First-principles data

amorphous phase of HfSiO4, reaction Hf-O + H2O → Hf-OH + H-O of one molecule with one Hf-O bond, at one 2.24 Å bond picked as typical, with the attacked Hf bonded to 6 O, and the leaving O to 1 Si and 2 Hf at angles of 104° and 127° to the bond, in the product by r2SCAN+rVV10 (remark: a learned potential made the glass; other bonds change too; the attacked bond doesn't fully break) → distance from the attacked Hf to the leaving O 2.72 Å, distance from the attacked Hf to the molecule's O 2.15 Å, distance from the molecule's O to the transferred H 2.76 Å, distance from the leaving O to the transferred H 0.98 Å
non-crystalline InGaZnO4 formed by cooling at 270 kelvin per picosecond, Zn atom (bonded to 4 O; 2.78 Å from the defect) at interstitial H (charge +1; as a hydroxyl; nearest metals Ga at 2.3 Å, Zn at 2.5 Å, Zn at 2.6 Å, Ga at 2.6 Å and Zn at 2.8 Å) by LAK on r2SCAN geometries (remark: such values missed their lab check; a learned potential made the glass; includes a lasting rearrangement of the glass; the sign means little, as η is near 1) → quadrupole coupling C_Q of ⁶⁷Zn 18.4 MHz
ZnTe in F-43m, shifted antiphase boundary on (110), after sliding sideways from the ideal structure by HSE06 on r2SCAN geometries (remark: not checked against measurements) → fault energy 363 mJ/m²
transfer of the CH2C(CH)CH2 ligand from adsorbed Ru(CH2C(CH)CH2) to the Ru(0001) surface, giving Ru* and CH2C(CH)CH2* by harmonic transition-state theory on optB88-vdW//rev-vdW-DF2 (remark: the same calculation in rev-vdW-DF2 missed its lab check on barriers) → log10 of the forward rate constant in s⁻¹ (200 °C) 5.6, log10 of the forward rate constant in s⁻¹ (300 °C) 6.9, log10 of the forward rate constant in s⁻¹ (400 °C) 7.9, log10 of the backward rate constant in s⁻¹ (300 °C, per site at unit coverages) 9.2
anion-doped polar o-HfO2 with 6.25% of the anion sites occupied by N and 3.12% of the O sites vacant as charge compensation, Hf32O58N4 supercell, zero stress by LDA (remark: not checked against measurements) → mean optical permittivity 5.36
interstitial H in amorphous In-Ga-Zn oxide (In:Ga:Zn = 2:3:1), mean over samples by HSE06 + transition-state theory with r2SCAN prefactors (remark: a learned potential made the glass; the activation energy is too high, to judge by measurements) → log10 of the defect's diffusivity in cm²/s (charge +1, at 100 °C) -19.4, log10 of the defect's diffusivity in cm²/s (charge +1, at 200 °C) -15.7, log10 of the defect's diffusivity in cm²/s (charge +1, at 300 °C) -13.2, log10 of the defect's diffusivity in cm²/s (charge +1, at 400 °C) -11.5
silicon carbide (SiC) in F-43m, cleavage along the (110) plane, separated between two adjacent mixed Si–C layers, originally 1.54 Å apart by r2SCAN → traction (at a rigid opening of 0.15 Å) 31.5 GPa, traction (at a rigid opening of 0.3 Å) 48.6 GPa, traction (at a rigid opening of 0.45 Å) 56.2 GPa, traction (at a rigid opening of 0.6 Å) 57.9 GPa, traction (at a rigid opening of 0.8 Å) 54.5 GPa, traction (at a rigid opening of 1.05 Å) 45.7 GPa
amorphous SiO2 with 4.1 OH per nm², reaction O-H* + MoO2Br2 → O-MoO2Br* + HBr at a full inhibitor layer of acetic acid (bound by AcOH + OH* → C2H3O2* + H2O; 3.4 per nm²), less one molecule per cell,, 1.45 nm² cell, gas at 10 Pa by transition-state theory on ωB97M-V//r2SCAN+rVV10 (remark: not checked against measurements; one patch of a glass that a learned potential made; the slab has a lower form; with estimated vibrations) → log10 of the net rate per site in s⁻¹, ignoring competing reactions (250 °C) -1.7, log10 of the net rate per site in s⁻¹, ignoring competing reactions (400 °C) -1.5, log10 of the net rate per site in s⁻¹, ignoring competing reactions (550 °C) -1.3
a-Al2O3 (7.2 OH/nm²), reaction O-H* + MoCl5 → O-MoCl4* + HCl at a full inhibitor layer of butyltrihydroxysilane (bound by Si(nBu)(OH)3 + OH* → SiC4H11O3* + H2O; 3.6 per nm²), less one molecule per cell,, in-plane cell area 1.11 nm², pressure of the gas 10 Pa by transition-state theory on rev-vdW-DF2//r2SCAN+rVV10 (remark: not checked against measurements; an unconfirmed saddle; one patch of a glass that a learned potential made; the reference layer relaxed to a lower form; the slab has a lower form; with estimated vibrations) → Arrhenius activation energy of the reaction from the adsorbed state (400 °C) 0.24 eV, log10 of the rate constant of the reaction from the adsorbed state in s⁻¹ (400 °C) 11.4, log10 of the reaction probability per collision (400 °C) 0.0
Al-P co-doped m-HfO2 (P21/c), 6.25 cat% Al and 6.25 cat% P, σ = 0, single SQS configuration, Hf28Al2P2O64 by PBEsol (remark: not checked against measurements) → mean optical permittivity 4.72
ferroelectric orthorhombic (Pca2_1) Hf0.5Zr0.5O2(111) sandwiched between short-circuited Rh(111) electrodes, 8 cation layers thick, ordered alloy, fcc Rh strained to match the film, abrupt interfaces, single domain, polarization relative to cubic fluorite by r2SCAN+rVV10 (remark: not checked against measurements) → out-of-plane electric field in the film (negative if it opposes the polarization) 0.6 MV/cm
isolated system of one neutral vanadium atom and one neutral xenon atom, lowest state found, φ defined by V(r) = (Z_1Z_2e²/4πε_0r)φ(r) by scalar-relativistic r2SCAN (remark: not checked against measurements) → screening function (0.7 Å apart) 0.0254, screening function (0.8 Å apart) 0.0184, screening function (0.9 Å apart) 0.0137
F on O's site in amorphous In-Zn oxide (In:Zn = 2:1), at an O site originally bonded to In at 2.05 Å, In at 2.10 Å, In at 2.20 Å, In at 2.34 Å by r2SCAN (remark: a learned potential made the glass; not checked against measurements; one site in one model) → reaction energy of filling the O vacancy (negative if favourable) (from ½F2, charge 0 when empty and +1 when filled, Fermi level at the conduction band minimum) -5.41 eV, reaction energy of filling the O vacancy (negative if favourable) (from ½F2, charge +2 when empty and +1 when filled, Fermi level at the conduction band minimum) -3.50 eV
N_O in amorphous In-Ga-Zn-O (In:Ga:Zn = 2:1:2), averaged over sites by HSE06 (relaxed in HSE06) (remark: a learned potential made the glass; not checked against measurements, and a related check on crystals missed) → transition level below conduction band (0/-1) 0.79 eV, transition level above valence band (+1/-1) 1.70 eV, transition level above valence band (0/-1) 1.56 eV
the gas-phase reaction SiMe3(OEt) → SiMe2(OEt) + Me by a collision-limit estimate on ωB97M-V//PBE0-D3(BJ) (remark: not checked against measurements) → log10 of an upper bound on the high-pressure rate constant in s⁻¹ (200 °C) -25.1, log10 of an upper bound on the high-pressure rate constant in s⁻¹ (300 °C) -17.4, log10 of an upper bound on the high-pressure rate constant in s⁻¹ (400 °C) -12.1
amorphous In-Ga-Zn-O (In:Ga:Zn = 10:1:1), In atom (neighbours O at 2.09, 2.10, 2.13, 2.26 and 2.27 Å; nearest metal In at 3.23 Å; 2.27 Å from the defect) at an O vacancy (charge +1; the missing O was bonded to 3 In; nearest metals In at 2.0 Å, In at 2.2 Å, In at 2.3 Å, In at 3.1 Å and In at 3.6 Å) by HSE06 on r2SCAN geometries (remark: not checked against measurements; a learned potential made the glass; it may ionize in a larger cell; this method's Ga and In couplings were 30 to 70% too small in two measured radicals; the isotropic part lacks core polarization; this form is never the stable one in HSE06) → isotropic ¹¹⁵In hyperfine coupling 319 MHz, principal ¹¹⁵In hyperfine value (smallest in size) 304 MHz, principal ¹¹⁵In hyperfine value (middle in size) 305 MHz, principal ¹¹⁵In hyperfine value (largest in size) 347 MHz